Computed values

Formula & Space group & Theory & Bulk modulus B_0 [GPa] \\
\hline
C3 Mo2 Zr2 & R3̄m, no. 166 & DFT-r2SCAN & 251 \\
Ga1 Pd3 Sc2 & P3̄m1, no. 164 & DFT-r2SCAN & 132 \\
In1 Ir1 Sc2 & Fm3̄m, no. 225 & DFT-r2SCAN & 121 \\
Ni6 Pr12 Zn1 & Im3̄, no. 204 & DFT-r2SCAN & 45 \\
ordered Zr₀.₂₅Ti₀.₇₅N & Cmmm, no. 65 & DFT-r2SCAN & 282 \\
O7 Sr2 Ta2 & C2/m, no. 12 & DFT-r2SCAN & 89 \\
As1 Be1 Ge1 P1 & Cc, no. 9 & DFT-r2SCAN & 84 \\
Ni1 P2 Ti1 & Pnma, no. 62 & DFT-r2SCAN & 154 \\
Au1 Nb6 Rh1 & Pm3̄, no. 200 & DFT-r2SCAN & 203 \\
Co2 Ge3 Y3 & Cmcm, no. 63 & DFT-PBEsol & 107 \\
Ni1 Si3 Sr2 & P6̄2m, no. 189 & DFT-r2SCAN & 58 \\
Bi1 La3 O6 & Cmcm, no. 63 & DFT-r2SCAN & 74 \\